Calculated properties

HSE06 ΔSCF on r²SCAN geometries predicts that a F atom occupying a C lattice site paired with the C vacancy (F(C)–V(C)) in 4H-SiC (4H polytype, charge -1, on the C site with 4 Si at 1.89 Å, atom: Si with 2 C at 2.19 to 2.20 Å, 3 Si at 2.31 to 2.44 Å and 1 F at 2.58 Å, 1.0 Å from the defect) (remark: such values missed their lab check; the frozen core may make Si's shifts 10 to 20% too large) has a core-level Si 2p binding-energy shift (relative to the same site in the perfect crystal) of -1.35 eV and a core-level Si 2p binding-energy shift (relative to the mean over Si's sites in the perfect crystal) of -1.33 eV.

LAK ΔSCF on r²SCAN geometries predicts that a Si atom (bonded to 3 O at 1.59 to 1.74 Å and 1 Si at 2.36 Å; 1.4 Å from the defect's centre; 2.9 Å into the amorphous SiO2 from the electrode's outer plane) at an O vacancy (3.8 Å into the amorphous SiO2 from the electrode's outer plane) in a stack of metal-insulator-metal stack (amorphous SiO2, TiN(001) electrodes, O excess of 1.7 atoms/nm²) (remark: atoms' shifts narrowly missed their lab check; one small model of the interface; the shift's zero is unsure by a few tenths of an eV; the frozen core made Si's shifts 12% too large in test molecules) has a core-level Si 2p binding-energy shift (relative to the mean line 3 to 5.5 Å from the metal in the amorphous SiO2 without the defect) of -1.33 eV.

r²SCAN ΔSCF on HSE06 geometries predicts that a Si atom (bonded to 4 C at 1.88 to 1.89 Å; 7.2 Å into the 3C-SiC from the interface) in a stack of SiO2 on 3C-SiC(001) (remark: atoms' shifts narrowly missed their lab check; one small model of the interface; the frozen core made Si's shifts 12% too large in test molecules) has a core-level Si 2p binding-energy shift (relative to the mean line inside the 3C-SiC) of 0.00 eV.

r²SCAN ΔSCF on HSE06 geometries predicts that a Si atom (bonded to 4 N at 1.67 to 1.86 Å; 1.7 Å from the defect's centre; 1.5 Å into the amorphous Si3N4 from the interface) at an N dangling bond (backed by two Si) (charge 0; spin moment 1 μB; 0.8 Å into the amorphous Si3N4 from the interface) in a stack of Si3N4-on-silicon system with (111) substrate orientation (remark: atoms' shifts narrowly missed their lab check; one small model of the interface; the mean of any spin-split line; not converged with the cell's size; includes a move of the unpaired electrons, which photoemission may not show; the frozen core made Si's shifts 12% too large in test molecules) has a core-level Si 2p binding-energy shift (relative to the same atom without the defect) of -0.82 eV.

HSE06 ΔSCF predicts that a Si atom (bonded to 1 H at 1.48 Å and 3 Si at 2.31 to 2.35 Å; bonded to the added H; 2.0 Å into the Si from the interface) at N on Si's site with added H (charge 0; 3.5 Å into the Si from the interface) in a stack of SiO2-on-silicon system with (001) substrate orientation (remark: atoms' shifts narrowly missed their lab check; one small model of the interface; the frozen core made Si's shifts 12% too large in test molecules) has a core-level Si 2p binding-energy shift (relative to the mean line inside the Si without the defect) of -0.10 eV.

PBEsol ΔSCF on r²SCAN geometries gives B on Si's site next to interstitial C in diamond cubic Si in Fd-3m (charge +1, atom: Si with 1 C at 2.05 Å, 3 Si at 2.35 to 2.40 Å and 1 B at 2.65 Å, 2.0 Å from the defect) (remark: such values missed their lab check; one k-point can split like atoms by about 0.3 eV; the frozen core may make Si's shifts 10 to 20% too large) a core-level Si 2p binding-energy shift (relative to the perfect crystal) of 1.03 eV.

PBEsol ΔSCF on r²SCAN geometries predicts that Si on Al's site next to a vacancy of Al in wurtzite AlN in P63mc (charge -2, atom: Si with 4 N at 1.68 to 1.81 Å, part of the defect) (remark: such values missed their lab check; the frozen core may make Si's shifts 10 to 20% too large) has a core-level Si 2p binding-energy shift (relative to Si on Al's site at charge +1) of -1.72 eV.

PBEsol ΔSCF on HSE06 geometries predicts that a Si atom (bonded to 3 O at 1.62 to 1.64 Å and 1 Si at 2.54 Å; 1.4 Å from the defect's centre; 2.2 Å into the amorphous SiO2 from the interface) at an O vacancy (charge 0; 0.9 Å into the amorphous SiO2 from the interface) in a stack of SiO2/Si0.75Ge0.25(110) system with the in-plane lattice parameter fixed to that of Si (remark: atoms' shifts narrowly missed their lab check; one small model of the interface; the frozen core made Si's shifts 12% too large in test molecules) has a core-level Si 2p binding-energy shift (relative to the same atom without the defect) of -0.77 eV, an initial-state part of the Si 2p shift (relative to the same atom without the defect) of 0.21 eV and a final-state (screening) part of the Si 2p shift (relative to the same atom without the defect) of -0.98 eV.

r²SCAN ΔSCF gives interstitial C in zinc-blende SiGe in F-43m (an ordered alloy, charge 0, atom: Si with 1 C at 1.79 Å and 3 Ge at 2.37 to 2.52 Å, 1.8 Å from the defect) (remark: such values missed their lab check; one k-point can split like atoms by about 0.3 eV; the frozen core may make Si's shifts 10 to 20% too large) a core-level Si 2p binding-energy shift (relative to the perfect crystal) of 0.10 eV, an initial-state part of the Si 2p shift (relative to the perfect crystal) of -0.04 eV and a final-state (screening) part of the Si 2p shift (relative to the perfect crystal) of 0.14 eV.

PBEsol ΔSCF on r²SCAN geometries gives a Si atom (bonded to 4 O at 1.60 to 1.62 Å; 4.6 Å into the amorphous SiO2 from the electrode's outer plane) in a stack of W(110)/a-SiO2/W(110) stack with 1.8 extra O atoms per nm² (remark: atoms' shifts narrowly missed their lab check; one small model of the interface; the stack has a lower, rebuilt form; the shift's zero is unsure by a few tenths of an eV; the frozen core made Si's shifts 12% too large in test molecules) a core-level Si 2p binding-energy shift (relative to the mean line 3 to 5.5 Å from the metal in the amorphous SiO2) of 0.10 eV, an initial-state part of the Si 2p shift (relative to the mean line 3 to 5.5 Å from the metal in the amorphous SiO2) of -0.15 eV and a final-state (screening) part of the Si 2p shift (relative to the mean line 3 to 5.5 Å from the metal in the amorphous SiO2) of 0.25 eV.

PBEsol ΔSCF on HSE06 geometries predicts that a Si atom (bonded to 1 P at 2.29 Å and 3 Si at 2.34 to 2.40 Å; bonded to the added P; 1.8 Å into the Si from the interface) at a Si dangling bond (backed by three Si) with P in place of the Si (charge 0; 0.5 Å into the Si from the interface) in a stack of HfO2 on Si(001) (remark: atoms' shifts narrowly missed their lab check; one small model of the interface; the frozen core made Si's shifts 12% too large in test molecules) has a core-level Si 2p binding-energy shift (relative to the same atom without the defect) of 0.35 eV, an initial-state part of the Si 2p shift (relative to the same atom without the defect) of 0.38 eV and a final-state (screening) part of the Si 2p shift (relative to the same atom without the defect) of -0.03 eV.

PBEsol ΔSCF on r²SCAN geometries predicts that a Si atom (bonded to 3 O at 1.62 to 1.67 Å and 1 Si at 2.49 Å; 1.3 Å from the defect's centre; 2.9 Å into the amorphous SiO2 from the electrode's outer plane) at an O vacancy (3.8 Å into the amorphous SiO2 from the electrode's outer plane) in a stack of Ru(0001)/a-SiO2/Ru(0001) stack with 1.1 extra O atoms per nm² (remark: atoms' shifts narrowly missed their lab check; one small model of the interface; the shift's zero is unsure by a few tenths of an eV; the frozen core made Si's shifts 12% too large in test molecules) has a core-level Si 2p binding-energy shift (relative to the mean line 3 to 5.5 Å from the metal in the amorphous SiO2 without the defect) of -1.88 eV, an initial-state part of the Si 2p shift (relative to the mean line 3 to 5.5 Å from the metal in the amorphous SiO2 without the defect) of -0.62 eV and a final-state (screening) part of the Si 2p shift (relative to the mean line 3 to 5.5 Å from the metal in the amorphous SiO2 without the defect) of -1.26 eV.